DFT results

moly disilicide (I4/mmm), freestanding nanowire (growth direction [001], diameter 0.77 nm), Mo$_9$Si$_{18}$ per period, 27 atoms in total by PBEsol + non-self-consistent spin-orbit coupling on rescaled r2SCAN geometries => density of states at the Fermi level 0.518 states/(eV atom)
TiAl (P4/mmm), randomly placed Ti atoms on Al sites, 2.9 per 100 lattice sites, or 6% of the Al sites by LDA on PBEsol geometries => density of states at the Fermi level 0.95 states/(eV atom)